Calculated properties

baddeleyite (ZrO2), O-site Cl (Cl_O), charge 0, spin 1/2, on the O site with 3 Zr at a mean 2.09 Å, about C1 symmetry, nucleus: Zr with 7 O at 2.06 to 2.30 Å, 5.58 Å from the atom with the most spin; PBEsol on HSE06 geometries (remark: hardly checked against measurements for such a metal; the orbital term is left out, and may be large; the isotropic part lacks core polarization); ⁹¹Zr anisotropic hyperfine coupling constant b (A∥ = a + 2b): 0.45 MHz
HfZrO4 [Pc], interstitial H next to interstitial H, polar orthorhombic phase, Hf and Zr in alternate (001) planes, charge -1, spin 1/2, about C1 symmetry, nucleus: Zr with 7 O at 2.06 to 2.33 Å and 1 H at 2.22 Å, 3.71 Å from the atom with the most spin; PBEsol on HSE06 geometries (remark: hardly checked against measurements for such a metal; this charge is never the stable one; the orbital term is left out, and may be large; the isotropic part lacks core polarization); ⁹¹Zr anisotropic hyperfine coupling constant b (A∥ = a + 2b): -6.38 MHz